DFT results

At the r²SCAN+rVV10 level, the (31-1) surface of In3SbTe3 (space group Cm) shows a surface energy of 0.42 J/m^2.